DFT results

PET-MAD-S 1.6 (machine-learned potential) run on CdHg5SSe5 (space group P3m1) finished: Hill-averaged shear modulus GH = 14.54 GPa, modulus of elasticity (Hill average) = 39.66 GPa, stiffness matrix element C11 = 68.23 GPa, stiffness matrix element C12 = 41.10 GPa, stiffness matrix element C13 = 34.19 GPa, stiffness matrix element C33 = 80.50 GPa
DFT-LDA run on barium zinc oxide Ba₃ZnO₄ (space group Amm2) (remark: doubtful: it includes the strain energy of another functional's geometry) finished: formation enthalpy = -2.3 eV per atom
r2SCAN meta-GGA run on Ni6BBi2 (space group Fm-3m), -1% uniaxial strain along [110] finished: average volume per atom = 13 Å3/atom
r2SCAN meta-GGA run on Y3BiO6 (space group R-3) (remark: doubtful) finished: mh* (harmonic average over directions) = 2.315 m_e